DFT results

r2SCAN meta-GGA gives the cesium rubidium gold fluoride Cs2RbAuF6 (Fm-3m, #225) a mean Bader effective charge Q_B of Cs of 0.93 e, a mean Bader effective charge Q_B of Rb of 0.90 e, a mean Bader effective charge Q_B of Au of 1.56 e and a mean Bader effective charge Q_B of F of -0.72 e.
r²SCAN+rVV10 predicts that NH4Be2(BO3)F2 (R3) has a mean Bader effective charge Q_B of N of -1.15 e, a mean Bader effective charge Q_B of H of 0.50 e, a mean Bader effective charge Q_B of Be of 1.77 e, a mean Bader effective charge Q_B of B of 2.43 e, a mean Bader effective charge Q_B of O of -1.69 e and a mean Bader effective charge Q_B of F of -0.88 e.
r2SCAN meta-GGA gives intermetallic Pd15PtCu4 (P4/mmm, #123) a mean Bader effective charge Q_B of Pd of -0.07 e, a mean Bader effective charge Q_B of Pt of -0.21 e and a mean Bader effective charge Q_B of Cu of 0.31 e.
r2SCAN meta-GGA gives Ca2MgAl2Si3O12 (P1) a mean Bader effective charge Q_B of Ca of 1.63 e, a mean Bader effective charge Q_B of Mg of 1.77 e, a mean Bader effective charge Q_B of Al of 2.58 e, a mean Bader effective charge Q_B of Si of 3.32 e and a mean Bader effective charge Q_B of O of -1.68 e.
r2SCAN meta-GGA predicts that MnNi2RhN (P4/mmm) has a mean Bader effective charge Q_B of Mn of 1.08 e, a mean Bader effective charge Q_B of Ni of 0.43 e, a mean Bader effective charge Q_B of Rh of -0.58 e and a mean Bader effective charge Q_B of N of -1.35 e.
r²SCAN+U+rVV10 predicts that the sodium lead manganese bromide NaPb2MnBr8 (P2/m, #10) has a mean Bader effective charge Q_B of Na of 0.88 e, a mean Bader effective charge Q_B of Pb of 1.23 e, a mean Bader effective charge Q_B of Mn of 1.40 e and a mean Bader effective charge Q_B of Br of -0.59 e.
r2SCAN meta-GGA gives intermetallic SmAuSn (P6_3mc, #186) a mean Bader effective charge Q_B of Sm of 1.57 e, a mean Bader effective charge Q_B of Au of -1.28 e and a mean Bader effective charge Q_B of Sn of -0.28 e.
r²SCAN+rVV10 gives intermetallic CaIr4Bi12 (Im-3, #204) a mean Bader effective charge Q_B of Ca of 1.39 e, a mean Bader effective charge Q_B of Ir of -0.84 e and a mean Bader effective charge Q_B of Bi of 0.16 e.
r2SCAN meta-GGA gives intermetallic BaRu2Ga9 (P6/mmm, #191) a mean Bader effective charge Q_B of Ba of 1.27 e, a mean Bader effective charge Q_B of Ru of -0.97 e and a mean Bader effective charge Q_B of Ga of 0.07 e.
r2SCAN meta-GGA predicts that the yttrium platinum silicide Y2PtSi3 (Fmmm, #69) has a mean Bader effective charge Q_B of Y of 1.75 e, a mean Bader effective charge Q_B of Pt of -2.27 e and a mean Bader effective charge Q_B of Si of -0.41 e.
r2SCAN meta-GGA predicts that InAlIrO6 (P-31c) has a mean Bader effective charge Q_B of In of 2.06 e, a mean Bader effective charge Q_B of Al of 2.59 e, a mean Bader effective charge Q_B of Ir of 2.28 e and a mean Bader effective charge Q_B of O of -1.16 e.
r2SCAN meta-GGA predicts that intermetallic CsRb3Hg2Sn2 (Pm, #6) has a mean Bader effective charge Q_B of Cs of 0.67 e, a mean Bader effective charge Q_B of Rb of 0.72 e, a mean Bader effective charge Q_B of Hg of -0.60 e and a mean Bader effective charge Q_B of Sn of -0.81 e.
r²SCAN+rVV10 gives C22H18Br2N2O8 (C2/m, #12) a mean Bader effective charge Q_B of C of 0.32 e, a mean Bader effective charge Q_B of H of 0.30 e, a mean Bader effective charge Q_B of O of -1.26 e, a mean Bader effective charge Q_B of N of -1.20 e and a mean Bader effective charge Q_B of Br of -0.08 e.
r2SCAN meta-GGA gives intermetallic MgRh2Zn6 (C2/m, #12) a mean Bader effective charge Q_B of Mg of 1.59 e, a mean Bader effective charge Q_B of Rh of -0.96 e and a mean Bader effective charge Q_B of Zn of 0.06 e.
r2SCAN meta-GGA predicts that Y3Al5 (Pnma) has a mean Bader effective charge Q_B of Y of 1.46 e and a mean Bader effective charge Q_B of Al of -0.88 e.
r²SCAN+rVV10 predicts that intermetallic Sr8IrAu2 (C2/m, #12) has a mean Bader effective charge Q_B of Sr of 0.80 e, a mean Bader effective charge Q_B of Ir of -2.63 e and a mean Bader effective charge Q_B of Au of -1.88 e.